Y₄Pd₃Ga₁₆ (space group P4/mmm) was studied in PBEsol, where its shear modulus μ equals 46 GPa and its Young's modulus of elasticity equals 118 GPa.

Within r²SCAN, Sr₃Y₄O₉ (space group R32) is found to have a shear modulus μ of 51 GPa and a Young's modulus of elasticity of 134 GPa.